DFT results

With r2SCAN meta-GGA, we obtain for Sr₃Ti₂ZrO₉ (P3̄m1) (+2.4% isotropic strain within the (0001) plane) an out-of-plane strain normal to (0001) of -1.623 %.